the reaction chd* → cyclo[CH2CHCHCHCHCH]* + H* on Ru(0001) precovered with 4.9 C2H5 per nm², 1.02 nm² cell, chd: 1,3-cyclohexadiene by rev-vdW-DF2 (remark: this method missed its lab check on clean surfaces' barriers; the layer has a lower arrangement that the search missed; the layer rearranges into a higher form than its reference, and a lower one may exist; the search may have missed a lower arrangement of the layer) -> activation barrier from the adsorbed reactant 0.26 eV, energy of the transition state less that on the clean surface, both relative to the gas 1.92 eV